{"compound": "BrCs2I5Re", "space_group": "I4mm", "method": "r²SCAN+rVV10", "electron band mass [m_e]": 1.50}
{"compound": "C8H24InPSi2", "space_group": "P-1", "method": "r²SCAN+rVV10", "electron band mass [m_e]": 0.58}
{"compound": "Se", "space_group": "P212121", "method": "r²SCAN+rVV10", "electron band mass [m_e]": 1.30}
{"compound": "AsH2Rb", "space_group": "Pmmn", "method": "r²SCAN", "electron band mass [m_e]": 0.37}
{"compound": "TbYO2Te", "space_group": "P21/m", "method": "r²SCAN", "electron band mass [m_e]": 0.68}
{"compound": "AsRhTi", "space_group": "F-43m", "method": "r²SCAN", "electron band mass [m_e]": 0.67}
{"compound": "F12K4Mn3", "space_group": "I41/amd", "method": "r²SCAN+U", "electron band mass [m_e]": 12.00}
{"compound": "CuScSe2", "space_group": "P2/m", "method": "r²SCAN", "electron band mass [m_e]": 0.47}
{"compound": "C13H15NO2", "space_group": "P-1", "method": "r²SCAN+rVV10", "electron band mass [m_e]": 8.70}
{"compound": "C8H2O4Cl4", "space_group": "P21/c", "method": "r²SCAN+rVV10", "electron band mass [m_e]": 10.00}
{"compound": "NpO4Pr", "space_group": "R-3m", "method": "r²SCAN", "electron band mass [m_e]": 6.40}
{"compound": "F6Sn2V", "space_group": "P-3m1", "method": "r²SCAN+U", "electron band mass [m_e]": 0.73}
{"compound": "HIRb", "space_group": "C2/m", "method": "r²SCAN+rVV10", "electron band mass [m_e]": 0.81}
{"compound": "F7SbSr", "space_group": "P-1", "method": "r²SCAN", "electron band mass [m_e]": 0.96}
{"compound": "6H-SeZn", "space_group": "P63mc", "method": "r²SCAN", "electron band mass [m_e]": 0.13, "measured": "SeZn (F-43m): electron mass = 0.16 m_e (298 K, density-of-states)"}
{"compound": "F5ScZn", "space_group": "C2/c", "method": "r²SCAN", "electron band mass [m_e]": 0.80}